According to PBEsol ΔSCF on r2SCAN+rVV10 geometries, an F atom (bonded to Mo, and to Zn of the surface) of intact adsorbed MoF6 on pristine am-InGaZnO4 surface (adsorbate coverage of 0.86 per nm²) (remark: not checked against measurements; one small patch, and a learned potential made the glass; partly dissociated, with a bond stretched by over 18%; a bond of the surface opens) has a F 1s BE shift (reference: F attached to Mo in MoF6 vapor) of -2.32 eV.
According to harmonic transition-state theory on rev-vdW-DF2, the reaction Co(CH3NC(CH3)NCH2)(Me-amd)* → Co(Me-amd)* + CH3NC(CH3)NCH2* on Al/Co-terminated CoAl(110) (Me-amd: N,N'-dimethylacetamidinate) (remark: this method missed its lab check on barriers; only an estimate, as no saddle converged) has a log10(kf/s⁻¹) at 200 °C of 6.6, a log10(kf/s⁻¹) at 300 °C of 7.5, a log10(kf/s⁻¹) at 400 °C of 8.1 and a log10 of the site-normalized backward rate constant in s⁻¹ at unit coverages, 300 °C of 6.8.
At the scalar-relativistic CCSD(T) level, a free pair of neutral iron and gallium atoms (lowest-energy electronic solution found, classical scattering integral over the repulsive part of the pair potential, energy as ECM) (remark: not checked against measurements; a point of its curve is missing; less sure, as one determinant describes the pair poorly) shows a σm at 100 eV of 3.57 Å² and a σm at 300 eV of 2.20 Å².
According to rev-vdW-DF2, an ordered monolayer of the alkyne C20H38 (R-C≡CH → RCC* + ½ H2, R = octadecyl) on bare Mo(110) surface (Γ = 4.09 molecules nm⁻², 2/cell) has a total number of gauche linkages in the tails of 0 per cell, an average number of bonds to the surface of 6 per molecule and a mean bond length between adsorbate C and surface Mo of 2.22 Å.
At the ωB97M-V//ωB97X-D3(BJ) level, the gas-phase dissociative ionization e⁻ + W(CO)4(SMe2) → W(CO)4 + Me2S⁺ + 2 e⁻ (remark: not checked against measurements) shows a thermodynamic threshold energy at 0 K of 10.24 eV.
At the optB88-vdW//rev-vdW-DF2 level, SiIN(CH3)2(ads) → SiN(CH3)2(ads) + I(ads) on C54-TiSi2(131) (Si/Ti termination, a < b < c) (remark: not checked against measurements; a bond is so stretched that an adsorbate may be little more than its pieces) shows a ΔrE for separately adsorbed species of -0.42 eV.
According to PBEsol + Boltzmann transport with a constant mean free path, Heusler YPd2Pb (cell and coordinates from the r²SCAN meta-GGA) (remark: not checked against measurements; the lattice has imaginary phonons at 295 K in one or more functionals) has a transverse Lorentz-force magnetoresistance Δρ/ρ (mean over three axes, B × MFP = 100 T nm) of 2.1 %, a transverse Lorentz-force magnetoresistance Δρ/ρ (mean over three axes, B × MFP = 1000 T nm) of 49 %, an orbital Δρ/ρ (B ∥ I, three-axis average, Bℓ = 100 T nm) of 1.7 % and an orbital Δρ/ρ (B ∥ I, three-axis average, Bℓ = 1000 T nm) of 33 %.
According to DFT (r2SCAN), a Ga atom (neighbours O at 1.86, 1.86, 1.95 and 1.98 Å; nearest metal Ga at 2.81 Å; 1.9 Å from the defect) at an O vacancy (charge +1; the missing O was bonded to 3 Ga; nearest metals Ga at 1.8 Å, Ga at 1.9 Å, Ga at 2.7 Å, Ga at 3.4 Å and Zn at 3.4 Å) in amorphous Ga-Zn mixed oxide with a molar Ga-to-Zn ratio of 2:1 (remark: a learned potential made the glass; this form is never the stable one in HSE06) has a local s spin magnetization inside the PAW sphere of 0.057 electrons, a p-projected spin density integrated over the atomic PAW sphere of 0.049 electrons and an on-site d spin population (PAW sphere) of 0.011 electrons.
At the rev-vdW-DF2//r2SCAN+rVV10 level, Zr(NEtMe)4 adsorbed on α-cristobalite SiO2(101) with 4.9 single silanols per nm² (coverage 0.61 per nm², intact) (remark: the same calculation in r2SCAN+rVV10 missed its lab check; at best metastable, as a reacted form is lower in r2SCAN+rVV10) shows an adsorbate binding energy Eb (more negative = stronger binding) of -1.00 eV.
According to rev-vdW-DF2, the band of the rock of CH3 bonded to N (the highest in wavenumber of 3 such; 3 modes per cell) at the reacting site after the step N-H* + Hf(NMe2)4 → N-Hf(NMe2)3* + HNMe2 on β-Si3N4(0001) with 6.0 NH2/nm² and 6.0 NH/nm² (slab model with a cell area of 1.5 nm²) (remark: such values missed their lab check in r2SCAN+rVV10; the product may have lower forms) has a harmonic band position averaged over modes with intensities as weights of 1221 cm^-1.
At the a collision-limit estimate on PBE0-D3(BJ) level, the gas-phase reaction [InH2(NMe2)]2 → 2 InH2(NMe2) (remark: not checked against measurements) shows a maximum possible log10 k∞ at 200 °C, k∞ in s⁻¹ of -1.5, a maximum possible log10 k∞ at 300 °C, k∞ in s⁻¹ of 2.1 and a maximum possible log10 k∞ at 400 °C, k∞ in s⁻¹ of 4.7.
According to scalar-relativistic ωB97M-V, a free pair of neutral bromine and yttrium atoms (lowest electronic state found, relative to the separated-atom limit) (remark: not checked against measurements) has a V(r = 0.7 Å) of 669.7 eV, a V(r = 0.8 Å) of 416.7 eV, a V(r = 0.9 Å) of 272.2 eV, a V(r = 1 Å) of 182.0 eV, a V(r = 1.1 Å) of 123.1 eV and a V(r = 1.2 Å) of 83.61 eV.